Simulation summary

formula & case & theory & remark & transition level above valence band of In0.5Ga0.5As (+2/+1) [eV] \\
\hline
As on Ga's site near the interface of Al2O3 on As-terminated In0.5Ga0.5As(001) & 2.2 Å into the In0.5Ga0.5As from interface 2, the lower As-terminated (001) face of In0.5Ga0.5As against Al2O3, at a site bonded to 4 As & HISS & one site in one model; includes a wider rearrangement of the stack; the same calculation in HSE06 missed its lab check & 0.33 \\